ωB97M-V/SMD//B3LYP-D4 with no outer waters gives the aqueous species InCl(OH)(H2O)4⁺ (octahedral, singlet) a WBO(In–Cl) of 0.71, a WBI of the In–O(hydroxide) bond of 0.58, a smallest In–O(water) Wiberg bond index (WBI) of 0.25 and a largest In–water Wiberg bond order of 0.26. ωB97M-V/SMD//B3LYP-D4 with no outer waters gives [InCl3(H2O)3]⁰(aq) (distorted octahedral, singlet) a WBO(In–Cl) of 0.65 and a Wiberg index of the indium–water bond of 0.23.